First-principles data

| crystal | symmetry | system | method | electron affinity (EA) [eV] |
|---|---|---|---|---|
| monoclinic ZnWO$_4$ (001) surface | - | thickness t = 7.4 Å | DFT (PBE) | 5.45 |
| 4H-SiC (10$\bar{1}$0) surface | P6$_3$mc | H-terminated 10.7 Å slab | DFT (PBEsol) | 2.53 |